First-principles data

We ran PBEsol+D3(BJ) on Ga5Al3P5As3 [P1] and found that its calculated largest spacing between adjacent energy levels near the Fermi level is 0.445 eV and its calculated HOMO-LUMO gap is 0.445 eV.

When a neutral S-on-Cl antisite in CrSCl [Pmmn] (24-atom cell) is calculated with sX-LDA (remark: doubtful), the calculated largest spacing between adjacent energy levels near the Fermi level is 1.063 eV, the calculated HOMO-LUMO gap is 1.063 eV, the M_tot per cell is 23 Bohr magnetons and the largest atomic spin magnetic moment is 3.442 Bohr magnetons.

We ran DFT-LDA on MgInGaTe4 [I-4] and found that its calculated largest spacing between adjacent energy levels near the Fermi level is 1.179 eV and its calculated HOMO-LUMO gap is 1.179 eV.

We ran HSEsol on the Ni_Cu defect in Sr2CuCrO3S [P4/nmm] (25% Ni doping) (remark: doubtful: the run may have ended in a false, metastable or unconverged electronic or spin state) and found that its calculated largest spacing between adjacent energy levels near the Fermi level is 1.011 eV and its calculated HOMO-LUMO gap is 0.000 eV.